| crystal | symmetry | system | theory | remark | result |
|---|---|---|---|---|---|
| La4Zn3Ga | R-3m | (11-20) surface, 7.8 Å film | PET-OMat-S (machine-learned potential) | doubtful: the cell's symmetry or starting geometry may have kept it from a lower structure | surface formation energy 0.68 J/m^2 |
| Sc4CuC2Sb | P-6m2 | neutral vacant C site, 32-atom supercell, elemental reference states | MACE-MPA-0 (machine-learned potential) | - | defect formation energy 1.59 eV |